First-principles data

According to r2SCAN+rVV10, InGaP2(100) [zincblende (110)] with a TmOI(001) overlayer has an ideal work of separation (W_sep) of 0.26 J m-2, a minimum interfacial distance of 3.62 Å and a dipole potential step across the interface of -0.41 eV.